* Th2N2Te (No. 164): r²SCAN theoretical smallest valence-to-conduction band separation at the same k-point 1.23 eV
* NiPtBe2 (Fm-3m), (100) surface, no spin: r²SCAN surface energy 2.21 J/m²
* RbBa4CuTa2Nb4O20 (No. 6): r²SCAN formation energy from the elements -2.98 eV/atom
* SiTe2 (I-4): HSE06 theoretical smallest valence-to-conduction band separation at the same k-point 2.09 eV, theoretical SOC-corrected band gap 2.11 eV
* Fe3Pd8 (No. 12): r²SCAN largest atomic magnetic moment 3.52 Bohr magnetons, saturation magnetisation μ_0M_s 0.90 T, modulus of the electron spin polarization P(EF) 50 %, energy of the lowest non-ferromagnetic order relative to the ferromagnetic state 40 meV per magnetic atom
* La2Pd8Si3As2 (No. 64): r²SCAN D_calc 8.33 g/cm3, energy above the convex hull of competing phases 119 meV per atom, cohesive energy 4.88 eV/atom, density of states at the Fermi level 0.27 per eV per atom
* PbFCl-type lanthanum fluorosulfide: HSE06 theoretical smallest valence-to-conduction band separation at the same k-point 2.41 eV, theoretical SOC-corrected band gap 2.34 eV [measured: optical gap 3.0 eV (tetragonal, PbFCl type, diffuse reflectance)]
* LiSc6RuI12 (No. 148): r²SCAN+rVV10 magnetic moment per atom 0.00 μ_B/atom
* TaS2Cl2 (C2/m): r²SCAN+D4 formation energy from the elements -1.23 eV/atom
* Cu4Zn (107) surface (No. 139): r²SCAN+rVV10 surface energy 1.80 J/m²
* KLiWO4 (Cc): r²SCAN electron self-trapping energy 1.05 eV, electron polaron level depth (E_CBM − ε_pol) 2.54 eV, depth of the small electron polaron state localised on tungsten 2.54 eV
* RhPdAuIn2 (Cmmm), (511) surface: r²SCAN (remark: on (511), nearest to Rh) r2SCAN activation energy for H2 dissociation from the gas phase 0.04 eV
* ThMgAu2Al (P4/nmm): r²SCAN volume per atom 21.3 Å³/atom
* Zn2SnSiN4 (No. 31): a search for surface states (r²SCAN) theoretical band gap narrowing due to unoccupied surface states 0.00 eV, theoretical intrusion of filled surface bands into the bulk gap 0.13 eV, theoretical energy range of the band gap covered by surface states 0.13 eV
* Mg3Be4Te7 (No. 4): derived from a search for surface states (r²SCAN+rVV10) (remark: may differ on a face or cut of like energy) semilocal Eg(surface)/Eg(bulk) 95 %
* MoAlSi (No. 43): r²SCAN formation energy from the elements -0.40 eV/atom